Compound	Case	Theory	Remark	Minimum bond distance r_min(Ta–Ta) [angstrom]	Largest bond length d(Ta–Ta) [angstrom]	Ta–As bond length to the adsorbate [angstrom]
bare Ta(110)	surface Ta atom (bonded to 10 Ta, and to As of the adsorbate; level with the adsorbate-free surface's top heavy atom) beside reacted AsH3 (split into As (on Ta) and 3 × H (on Ta)), coverage 0.81 per nm²	r²SCAN+rVV10	other products may be lower	2.76	3.54	2.54